First-principles data

Crystal  System  Functional  Remark  Energy relative to the bulk rutile (P42/mnm) phase and free NH3 and H2O at 0 K [meV per cation]  Energy of the crystal that it was cut from relative to the bulk rutile (P42/mnm) phase [meV per cation]
free-standing (101)-oriented anatase TiO2 film (I41/amd, 4 cation layers thick)  both faces substituted, each with 2 × (NH instead of O) per 39 Å², 2×1 cell  one-shot HSE06 on r²SCAN+rVV10 orbitals and geometries  not checked against measurements; these methods wrongly put other TiO2 phases below rutile  300.0  -90.5